DFT results

Within HSE06+D3, C13H10N4Te5 [C2] (+1.5% biaxial strain in the (010) plane, other dimensions held) is found to have an average distance from each atom to its closest neighbor of 1.295 Å, a shortest bond length from C to its first coordination sphere of 1.082 Å and a distance from carbon to the furthest atom in its first coordination sphere of 1.421 Å.
Within HSE06 hybrid DFT, zinc-blende Si0.5Ge0.5 [F-43m, #216] (uniaxial ε_[001] = -3.6%, ε⊥ = 0) is found to have an average distance from each atom to its closest neighbor of 2.375 Å, a shortest bond length from Si to its first coordination sphere of 2.375 Å and a distance from silicon to the furthest atom in its first coordination sphere of 2.375 Å.
SnGa2Cu2 [P-3m1, #164] (lattice fixed to that of Rh2Ga2Sn) was studied in DFT (PBEsol), where its average distance from each atom to its closest neighbor equals 2.471 Å and its average of the 11 shortest interatomic distances from the Cu site equals 2.758 Å.
CeRbS2 [R-3m, #166] (+2.25% [11-20]/[0001] shear strain) was studied in DFT (PBEsol), where its average distance from each atom to its closest neighbor equals 2.933 Å, its shortest bond length from S to its first coordination sphere equals 2.819 Å and its distance from sulfur to the furthest atom in its first coordination sphere equals 2.837 Å.
skippenite (Bi2Se2Te) [R-3m] (+4.5% biaxial strain in the (11-20) plane, other dimensions held) was studied in HSE06+D3, where its average distance from each atom to its closest neighbor equals 2.940 Å, its shortest bond length from Bi to its first coordination sphere equals 2.861 Å and its distance from bismuth to the furthest atom in its first coordination sphere equals 3.260 Å.
ordered Sn0.5Si6.5Pb [P-42m, #111] ((001) biaxial strain, ε∥ = +2.4%, ε⊥ = 0) was studied in r2SCAN meta-GGA, where its average distance from each atom to its closest neighbor equals 2.461 Å, its shortest bond length from Pb to its first coordination sphere equals 2.619 Å and its distance from lead to the furthest atom in its first coordination sphere equals 2.637 Å.
Within DFT (PBEsol), GaAuS2 [I-42d, #122] (remark: doubtful) is found to have an average distance from each atom to its closest neighbor of 2.341 Å and a lattice parameter c of 10.65 Å.
Within DFT (PBEsol), Ni4Pt3 [Imm2] (on the lattice of Rh4Pt3) is found to have an average distance from each atom to its closest neighbor of 2.607 Å and an average of the 12 shortest interatomic distances from the Ni site of 2.693 Å.
Ta2Ru2C3 [C2/m, #12] (lattice fixed to that of Cr2Ta2C3) was studied in r2SCAN meta-GGA, where its average distance from each atom to its closest neighbor equals 2.031 Å and its average of the 4 shortest interatomic distances from the Ru site equals 2.006 Å.
Within r2SCAN meta-GGA, Sc5C [R-3m] (+1.5% shear strain between [11-20] and [1-100]) is found to have an average distance from each atom to its closest neighbor of 2.772 Å, a shortest bond length from C to its first coordination sphere of 2.271 Å and a distance from carbon to the furthest atom in its first coordination sphere of 2.286 Å.
1T-HfSe2 [P-3m1] (+3.38% shear strain between [11-20] and [1-100]) was studied in HSE06+D3, where its average distance from each atom to its closest neighbor equals 2.646 Å, its shortest bond length from Hf to its first coordination sphere equals 2.646 Å and its distance from hafnium to the furthest atom in its first coordination sphere equals 2.675 Å.
Cu3N [Pm-3m] (+5.4% shear strain between [001] and [110]) was studied in r2SCAN meta-GGA, where its average distance from each atom to its closest neighbor equals 1.894 Å, its shortest bond length from N to its first coordination sphere equals 1.894 Å and its distance from nitrogen to the furthest atom in its first coordination sphere equals 1.894 Å.
RaSb2O6 [P-31m, #162] ((0001) biaxial strain, ε∥ = +3%, ε⊥ = 0) was studied in HSE06 hybrid DFT, where its average distance from each atom to its closest neighbor equals 2.117 Å, its shortest bond length from Sb to its first coordination sphere equals 2.023 Å and its distance from antimony to the furthest atom in its first coordination sphere equals 2.023 Å.
Pd2Ni4Fe6Mn3 [P-1, #2] (lattice fixed to that of Mn3Fe6Co2Ni4) was studied in DFT (PBEsol) (remark: doubtful), where its average distance from each atom to its closest neighbor equals 2.389 Å and its average of the 12 shortest interatomic distances from the Pd site equals 2.479 Å.
rubidium lithium molybdate [P31c, #159] (lattice fixed to that of RbLiCrO4) was studied in HSE06 hybrid DFT, where its average distance from each atom to its closest neighbor equals 1.925 Å and its average of the 4 shortest interatomic distances from the Mo site equals 1.751 Å.
Within HSE06 hybrid DFT, kesterite ZnAg2SiS4 ((001) biaxial strain, ε∥ = -4.5%, ε⊥ = 0) is found to have an average distance from each atom to its closest neighbor of 2.213 Å, a shortest bond length from Zn to its first coordination sphere of 2.283 Å and a distance from zinc to the furthest atom in its first coordination sphere of 2.283 Å.
ordered Ba0.5Ca0.5Pb2 [Pnma, #62] ((010) biaxial strain, ε∥ = +4.5%, ε⊥ = 0) was studied in r2SCAN meta-GGA, where its average distance from each atom to its closest neighbor equals 3.288 Å, its shortest bond length from Ca to its first coordination sphere equals 3.264 Å and its distance from calcium to the furthest atom in its first coordination sphere equals 3.984 Å.
Within DFT (PBEsol), NbKS3 [Amm2, #38] (uniaxial ε_[001] = -3.6%, ε⊥ = 0) is found to have an average distance from each atom to its closest neighbor of 2.457 Å and a distance from niobium to the furthest atom in its first coordination sphere of 2.412 Å.
SnZnCu2S3Se [Cc, #9] ((001) biaxial strain, ε∥ = +3%, ε⊥ = 0) was studied in r2SCAN meta-GGA, where its average distance from each atom to its closest neighbor equals 2.362 Å, its shortest bond length from Se to its first coordination sphere equals 2.486 Å and its distance from selenium to the furthest atom in its first coordination sphere equals 2.594 Å.
Within r2SCAN meta-GGA, ZnCd3S3Te [P3m1, #156] (uniaxial ε_[11-20] = +2%, ε⊥ = 0) is found to have an average distance from each atom to its closest neighbor of 2.517 Å, a shortest bond length from Te to its first coordination sphere of 2.760 Å and a distance from tellurium to the furthest atom in its first coordination sphere of 2.833 Å.
Within HSE06 hybrid DFT, beta-TaNO (+1.5% [001]/[010] shear strain) is found to have an average distance from each atom to its closest neighbor of 2.022 Å, a shortest bond length from Ta to its first coordination sphere of 2.005 Å and a distance from tantalum to the furthest atom in its first coordination sphere of 2.179 Å.
Within r2SCAN meta-GGA, D019 Ir3Mo (uniaxial ε_[1-100] = +3%, ε⊥ = 0) is found to have an average distance from each atom to its closest neighbor of 2.722 Å, a shortest bond length from Ir to its first coordination sphere of 2.721 Å and a distance from iridium to the furthest atom in its first coordination sphere of 2.822 Å.
Within r2SCAN meta-GGA, cubic double perovskite barium iron molybdate ((110) biaxial strain, ε∥ = -2.4%, ε⊥ = 0) is found to have an average distance from each atom to its closest neighbor of 2.113 Å, a shortest bond length from Mo to its first coordination sphere of 1.930 Å and a distance from molybdenum to the furthest atom in its first coordination sphere of 1.941 Å.
Cu2HgGeSe3Te [Cm] (+3.6% uniaxial strain along [010], other dimensions held) was studied in r2SCAN meta-GGA, where its average distance from each atom to its closest neighbor equals 2.495 Å, its shortest bond length from Cu to its first coordination sphere equals 2.443 Å and its distance from copper to the furthest atom in its first coordination sphere equals 2.596 Å.
Within HSE06 hybrid DFT, tetragonal calcium titanate (uniaxial ε_[110] = +1.5%, ε⊥ = 0) is found to have an average distance from each atom to its closest neighbor of 2.044 Å, a shortest bond length from Ca to its first coordination sphere of 2.443 Å and a distance from calcium to the furthest atom in its first coordination sphere of 2.699 Å.
As2Ga2S3Te3 [R3m] (on the lattice of Sb2Ga2S3Te3) was studied in r²SCAN+rVV10, where its average distance from each atom to its closest neighbor equals 2.695 Å and its average of the 6 shortest interatomic distances from the As site equals 2.781 Å.
NiGe4 [P3_121, #152] ((0001) biaxial strain, ε∥ = +2%, ε⊥ = 0) was studied in r2SCAN meta-GGA, where its average distance from each atom to its closest neighbor equals 2.504 Å, its shortest bond length from Ge to its first coordination sphere equals 2.479 Å and its distance from germanium to the furthest atom in its first coordination sphere equals 3.048 Å.
Within r2SCAN meta-GGA, Ni2Ge [P-62m] (+2% biaxial strain in the (0001) plane, other dimensions held) is found to have an average distance from each atom to its closest neighbor of 2.403 Å, a shortest bond length from Ge to its first coordination sphere of 2.362 Å and a distance from germanium to the furthest atom in its first coordination sphere of 2.535 Å.
Y4SbTe3S [Cm, #8] (lattice fixed to that of Sc4SbTe3S) was studied in r2SCAN meta-GGA, where its average distance from each atom to its closest neighbor equals 2.833 Å and its average of the 6 shortest interatomic distances from the Y site equals 2.904 Å.
TiCa4N4 [P-1, #2] (uniaxial ε_[001] = -3%, ε⊥ = 0) was studied in r2SCAN meta-GGA, where its average distance from each atom to its closest neighbor equals 2.132 Å, its shortest bond length from Ti to its first coordination sphere equals 1.925 Å and its distance from titanium to the furthest atom in its first coordination sphere equals 1.957 Å.
HfNF [R-3m, #166] was studied in HSE06 hybrid DFT, where its average distance from each atom to its closest neighbor equals 2.217 Å, its cell parameter a equals 3.622 Å, its lattice parameter c equals 18.32 Å and its average of the 8 shortest interatomic distances from the Hf site equals 2.264 Å.
ordered In0.5Al0.5Se [P4/mmm, #123] (lattice fixed to that of InSbSe2) was studied in r2SCAN meta-GGA, where its average distance from each atom to its closest neighbor equals 2.931 Å and its average of the 6 shortest interatomic distances from the Al site equals 2.964 Å.